Calculated properties

DD-RSH-CAM predicts that Al3AsSb2 (I-4m2) has a calculated band gap of 1.53 eV.